Calculated properties

[r2SCAN meta-GGA] ZnB2O4 (space group C2/c), (010)-oriented surface, terminated by Zn over 2 O: outer atoms move out from slab middle (Zn) = -0.32 Å
[r2SCAN meta-GGA] Ta4CoP (space group P4/mcc), (110) surface, ending in half a plane of CoP over Ta: outer atoms move out from slab middle (Co) = -0.20 Å, outer atoms move out from slab middle (P) = -0.17 Å
[r2SCAN+rVV10] stibioclaudetite (SbAsO3) (space group P21/c), (010) surface, ending in AsO over SbO: outer atoms move out from slab middle (O) = -0.11 Å, outer atoms move out from slab middle (As) = 0.01 Å
[r2SCAN meta-GGA] YHfRh2 (space group P4/mmm), (100)-oriented surface, terminated by half a plane of Rh over YHf: outer atoms move out from slab middle (Rh) = -0.39 Å
[r2SCAN meta-GGA] Ca2HfS4 (space group Cmmm), (010)-oriented surface, terminated by half a plane of HfS2 over S: outer atoms move out from slab middle (Hf) = -0.32 Å, outer atoms move out from slab middle (S) = -0.01 Å
[r2SCAN meta-GGA] Rh2CuGa (space group Fm-3m), (110)-oriented surface, terminated by Rh2CuGa over Rh2CuGa: outer atoms move out from slab middle (Rh) = -0.09 Å, outer atoms move out from slab middle (Cu) = 0.08 Å, outer atoms move out from slab middle (Ga) = 0.01 Å
[r2SCAN meta-GGA] TaSb2 (space group C2/m), (001)-oriented surface, terminated by Sb over Ta: outer atoms move out from slab middle (Sb) = -0.28 Å
[r2SCAN meta-GGA] Zr2NiP (space group P21/m), (001) surface, ending in Zr over P: outer atoms move out from slab middle (Zr) = -0.37 Å
[r2SCAN meta-GGA] Heusler Ni2HfAl (space group Fm-3m), (100) surface, ending in half a plane of Ni over HfAl: outer atoms move out from slab middle (Ni) = -0.23 Å
[r2SCAN meta-GGA] Hf2CuSi4 (space group Cmcm), (010)-oriented surface, terminated by Si over Hf: outer atoms move out from slab middle (Si) = -0.24 Å
[r2SCAN+rVV10] Sr2Sb (space group I4/mmm), (103)-oriented surface, terminated by half a plane of Sr over Sr and Sb: outer atoms move out from slab middle (Sr) = 0.54 Å
[r2SCAN meta-GGA] CsLaP4O12 (space group P21), (001)-oriented surface, terminated by O (out of PO) over P (out of PO) and O: outer atoms move out from slab middle (O) = -0.03 Å
[r2SCAN meta-GGA] Ba4Ir3TaO12 (space group R-3m), (10-14)-oriented surface, terminated by half a plane of Ba2O2 over Ir: outer atoms move out from slab middle (Ba) = -0.12 Å, outer atoms move out from slab middle (O) = 0.09 Å
[r2SCAN meta-GGA] Yb2MgSi2 (space group P4/mbm), (100) surface, ending in half a plane of Mg over Si: outer atoms move out from slab middle (Mg) = -0.16 Å
[r2SCAN+rVV10] wurtzite HgSe (space group P63mc), (21-30) surface, ending in HgSe over HgSe: outer atoms move out from slab middle (Hg) = -0.61 Å, outer atoms move out from slab middle (Se) = 0.13 Å
[r2SCAN meta-GGA] V3S4 (space group P63/m), (0001)-oriented surface, terminated by V3S4 over V3S4: outer atoms move out from slab middle (V) = -0.46 Å
[r2SCAN meta-GGA] InF2 (space group C2/c), (11-1)-oriented surface, terminated by F over half a plane of In and F: outer atoms move out from slab middle (F) = -0.02 Å
[r2SCAN meta-GGA] ZrRh (space group Cmcm), (021)-oriented surface, terminated by ZrRh over Zr: outer atoms move out from slab middle (Zr) = -0.31 Å, outer atoms move out from slab middle (Rh) = -0.18 Å
[r2SCAN+rVV10] Cs3HgCl5 (space group Pnma), (011)-oriented surface, terminated by Cl over Cl and Cs: outer atoms move out from slab middle (Cl) = -0.49 Å
[r2SCAN meta-GGA] Mn4Co5Ga (space group P4/mmm), (001)-oriented surface, terminated by half a plane of Ga over Co: outer atoms move out from slab middle (Ga) = -0.17 Å
[r2SCAN meta-GGA] HfTi6Sn4 (space group R-3m), (10-11) surface, ending in half a plane of Hf over TiSn: outer atoms move out from slab middle (Hf) = -0.72 Å
[r2SCAN meta-GGA] W3CoB3 (space group Cmcm), (130)-oriented surface, terminated by 2 B over W2B: outer atoms move out from slab middle (B) = -0.04 Å
[r2SCAN meta-GGA] Ag2BeSnS4 (space group I-4), (100)-oriented surface, terminated by S over S: outer atoms move out from slab middle (S) = 0.13 Å
[r2SCAN meta-GGA] Ni8Ir (space group I4/mmm), (110)-oriented surface, terminated by 3 Ni over Ni2Ir: outer atoms move out from slab middle (Ni) = -0.07 Å
[r2SCAN+rVV10] La4PSe3 (space group Cmmm), (201)-oriented surface, terminated by La over La2PSe3: outer atoms move out from slab middle (La) = -0.22 Å
[r2SCAN meta-GGA] BaMg4Ge3 (space group P4/mmm), (001)-oriented surface, terminated by half a plane of Ba over Ge: outer atoms move out from slab middle (Ba) = -0.02 Å
[r2SCAN meta-GGA] stannite-type Cu2ZnGeSe4, (101)-oriented surface, terminated by half a plane of Zn over Se: outer atoms move out from slab middle (Zn) = -1.48 Å
[r2SCAN meta-GGA] HoGa2 (space group P6/mmm), (10-10)-oriented surface, terminated by Ga over Ho: outer atoms move out from slab middle (Ga) = 0.16 Å
[r2SCAN meta-GGA] Pd4Ge (space group Cmmm), (010)-oriented surface, terminated by 2 Pd over Ge: outer atoms move out from slab middle (Pd) = -0.14 Å
[r2SCAN meta-GGA] scheelite-type SrZnF4, (101)-oriented surface, terminated by SrF over F: outer atoms move out from slab middle (F) = 0.20 Å, outer atoms move out from slab middle (Sr) = -0.25 Å
[r2SCAN meta-GGA] NbCoAs (space group Pnma), (100)-oriented surface, terminated by Nb over Co: outer atoms move out from slab middle (Nb) = -0.58 Å
[r2SCAN meta-GGA] Sc3Te (space group Cmcm), (021)-oriented surface, terminated by Sc over ScTe: outer atoms move out from slab middle (Sc) = -0.01 Å